Computed values

Within r2SCAN meta-GGA, a CaAl4(103) slab (space group #139) is found to have a surface energy per unit area of 0.8 J/m^2. Within r²SCAN+rVV10, an Au3Pb2(010) slab (space group #43) is found to have a surface energy per unit area of 0.8 J/m^2. Within r2SCAN meta-GGA, a BaGa12O19(10-13) slab (space group #186) (remark: may be polar) is found to have a surface energy per unit area of 1.8 J/m^2. Within GGA-PBEsol, the (110) surface of NbMo2O6 (space group P42/mnm) is found to have a surface energy per unit area of 1.2 J/m^2. Within r²SCAN+rVV10, an Ag3Sb4Te8(111) slab (space group #10) (remark: perhaps lowered by a distortion) is found to have a surface energy per unit area of 0.2 J/m^2. a ScSnTe3(001) slab (space group #11) was studied in r²SCAN+rVV10, where its surface energy per unit area equals 0.1 J/m^2. Within GGA-PBEsol, a UMoC2(110) slab (space group #62) is found to have a surface energy per unit area of 2.8 J/m^2. a Ni3Al15Ge4(100) slab (space group #229) (nonmagnetic calculation) was studied in r2SCAN meta-GGA, where its surface energy per unit area equals 1.2 J/m^2. a Ti4Ta2Nb5(013) slab (space group #2) was studied in r2SCAN meta-GGA, where its surface energy per unit area equals 2.3 J/m^2. Within r2SCAN meta-GGA, a LaRh3(10-12) slab (space group #194) is found to have a surface energy per unit area of 1.7 J/m^2. The (100) surface of Na2SnBi (space group Pbcm) was studied in r²SCAN+rVV10, where its surface energy per unit area equals 0.4 J/m^2. a Rh3AsSe7(3-2-12) slab (space group #146) was studied in r²SCAN+rVV10 (remark: may be polar), where its surface energy per unit area equals 1.2 J/m^2. Within r2SCAN meta-GGA, a TaVNi(311) slab (space group #38) (nonmagnetic calculation) is found to have a surface energy per unit area of 2.9 J/m^2. Within r2SCAN meta-GGA, a Ca3Zr2O7(511) slab (space group #63) is found to have a surface energy per unit area of 1.2 J/m^2. Within r²SCAN+rVV10, the (101) surface of La2ZnO4 (space group Pnma) is found to have a surface energy per unit area of 0.8 J/m^2. Within r²SCAN+rVV10, a Cu2HgSnTe2S2(010) slab (space group #42) is found to have a surface energy per unit area of 0.4 J/m^2. The (132) surface of Hf3MoZn2 (space group Cmmm) was studied in r2SCAN meta-GGA, where its surface energy per unit area equals 2.0 J/m^2. a Zr6Cu16Al7(110) slab (space group #225) was studied in r2SCAN meta-GGA, where its surface energy per unit area equals 1.9 J/m^2. a beta-Sr2SiO4(10-1) slab (space group #14) was studied in r2SCAN meta-GGA, where its surface energy per unit area equals 0.9 J/m^2. a Pr2NdSi2(110) slab (space group #127) was studied in r2SCAN meta-GGA, where its surface energy per unit area equals 1.1 J/m^2. a HoGa31O48(01-1) slab (space group #1) was studied in r2SCAN meta-GGA, where its surface energy per unit area equals 1.5 J/m^2. The (10-3) surface of YSc3O6 (space group P21/m) was studied in r2SCAN meta-GGA, where its surface energy per unit area equals 1.4 J/m^2. a Ga7WSi8O28(10-1) slab (space group #1) was studied in r2SCAN meta-GGA, where its surface energy per unit area equals 1.2 J/m^2. a V3B2(110) slab (space group #127) was studied in r2SCAN meta-GGA, where its surface energy per unit area equals 4.1 J/m^2. Within r²SCAN+rVV10, an In7BSe20(001) slab (space group #8) is found to have a surface energy per unit area of 0.2 J/m^2. Within DFT-LDA, the (01-15) surface of La4TeS3 (space group R-3m) is found to have a surface energy per unit area of 0.9 J/m^2. Within GGA-PBEsol, a Ni2VAl(211) slab (space group #225) (nonmagnetic calculation) is found to have a surface energy per unit area of 2.4 J/m^2. Within r2SCAN meta-GGA, a Cu2Ga2Te3Se(11-1) slab (space group #5) is found to have a surface energy per unit area of 0.4 J/m^2. Within r2SCAN meta-GGA, a Ca23CuHf4O32(001) slab (space group #8) (remark: may be polar) is found to have a surface energy per unit area of 0.8 J/m^2. Within r²SCAN+U, an alpha-Cu3V2O8(011) slab (space group #2) is found to have a surface energy per unit area of 0.7 J/m^2. a La4SbTe7(111) slab (space group #115) was studied in r2SCAN meta-GGA, where its surface energy per unit area equals 0.5 J/m^2. Within r2SCAN meta-GGA, the (0001) surface of PbSb2O6 (space group P-31m) (remark: may be polar) is found to have a surface energy per unit area of 1.5 J/m^2.